First-principles data

dissociation of adsorbed MoO2I2 into adsorbed MoOI2 and O on CO-precovered Mo(321) (7.2 CO per nm²), 1.11 nm² cell by r²SCAN+rVV10//rev-vdW-DF2 (remark: the same calculation in rev-vdW-DF2 missed its lab check on clean surfaces' barriers; the saddle has no imaginary mode on a rigid slab; the surface itself rearranges; the layer rearranges into a higher form than its reference, and a lower one may exist) → Ea,app (from the gas-phase reactant) -4.81 eV, coverage-induced shift of the transition-state energy from its clean-surface value, both relative to the gas phase 2.82 eV
diffusion of the pair of substitutional W and a vacancy on Ni sites along the (011) twin boundary in MnP-type NiSi by RPBE (remark: not checked against measurements) → migration energy barrier in the [100] direction 2.21 eV, migration energy barrier in the [01-1] direction 2.21 eV, lowest activation energy for migration along the boundary minus that in the bulk 0.24 eV, migration barrier in the easiest direction minus the bulk's, plus the segregation energy -0.19 eV
the aqueous cleavage of the Ge-Si bond of GeH(OH)2-SiH3 (a cluster model of SiGe) by NH2O⁻, 3 further explicit waters, etchant at 1 mol/L, associative path by ωB97M-V/SMD//B3LYP-D4 (remark: this method missed its lab check) → reactant-complex free energy at 25 °C, referenced to the free reactants 0.6 kJ mol⁻¹, ΔG_TS1 referenced to the separate reactants (Ge–O bond making and H transfer, T = 25 °C) 20.0 kJ mol⁻¹, G(first intermediate, adduct) − G(separated reactants) at 25 °C 7.1 kJ mol⁻¹, relative free energy of TS2 at 25 °C (Ge-Si cleavage, separated reactants taken as zero) 84.4 kJ mol⁻¹, Gibbs free energy change at 25 °C from the separated reactants to the second intermediate, with the bond broken and a new group bonded to the central atom 66.6 kJ mol⁻¹, ΔG(TS3, H transfer) vs. separated reactants at 25 °C 79.1 kJ mol⁻¹
subsurface F_i at the Si-terminated C49-TiSi2(021) surface, axes a < c < b, 1.2 F atoms/nm², most stable site up to 2.37 Å deep by rev-vdW-DF2 (remark: the real surface would probably be partly covered by its own adatoms; a host atom moved far off its site; metastable, as a structure with a displaced host atom lies lower) → F z-coordinate relative to the top atoms of the clean slab (positive towards vacuum) -2.25 angstrom, F–Si nearest-neighbour distance 1.84 angstrom, F–Ti nearest-neighbour distance 2.21 angstrom, AIM atomic charge q_F -0.94 e
α-cristobalite SiO2(101) with 4.9 single silanols per nm², Sb atom (in a molecule with no bond to the surface; bonded to 3 O) of intact adsorbed Sb(OEt)3, coverage 0.61 per nm² by HSE06 ΔSCF on r²SCAN+rVV10 geometries (remark: its lab check passed, but had no case like this; its calibration, in a metal, may not carry over; less sure, as electrons probably drifted into a level that the hole pulls down) → Sb 3d5/2 core-level binding energy (CLBE, from the surface's pre-adsorption vacuum level, aligned to one measured peak) 536.07 eV
rock-salt MgO, native O interstitial (O_i), net spin 1 μB at charge -1 and 0 μB at charge -2 by DFT (r2SCAN) (remark: one charge is never the lowest (negative U); the carrier changes its orbital on the way; one vibration describes it poorly; from an extrapolated curve; such barriers missed their lab check, and real ones can be far lower) → ΔEb for hole capture, q = -2 (classical, from potential energy curves along the configuration coordinate) 1.14 eV
amorphous In-Ga-Zn oxide (In:Ga:Zn = 1:4:1), O atom (bonded to 1 In and 2 Ga; 2.52 Å from the defect) (the lower in shift of 2 such) at an O vacancy holding one H (charge -1; as H on metal; the missing O was bonded to 1 In and 2 Ga; nearest metals Ga at 1.8 Å, Ga at 2.0 Å, In at 2.5 Å, Zn at 3.3 Å and Ga at 3.4 Å) by DFT (r2SCAN) (remark: not checked against measurements; a learned potential made the glass; it may ionize in a larger cell; metals trap two of the electrons, and in HSE06 such forms are almost never as stable as charge +1; without the cell's charged background, about 0.2 eV higher per unit of positive charge; with the core hole its sign may differ) → initial-state O 1s core-level shift (CLS) from the mean O binding energy in the defect-free film -0.04 eV, change in the atom's initial-state O 1s binding energy on introducing the defect 0.14 eV
gas-phase oxidative-addition pathway from Pt(CH3)2(CO) + H2O to PtH(CH3)2(OH)(CO) by ωB97M-V//ωB97X-D3(BJ) (remark: this method missed its lab check on transition metals' reaction enthalpies; a species has a lower, rearranged form) → ΔHr(T = 298 K) 46.7 kJ mol⁻¹, reaction Gibbs free energy (T = 100 °C, p = 1 bar) 103.5 kJ mol⁻¹, reaction Gibbs free energy (T = 200 °C, p = 1 bar) 118.6 kJ mol⁻¹, reaction Gibbs free energy (T = 300 °C, p = 1 bar) 133.7 kJ mol⁻¹, reaction Gibbs free energy (T = 400 °C, p = 1 bar) 148.5 kJ mol⁻¹